With PBE+D3(BJ), we obtain for the (010) face of monoclinic GeSi2N4 (P21/m) (5.9 Å film) an ionization energy of 6.05 eV.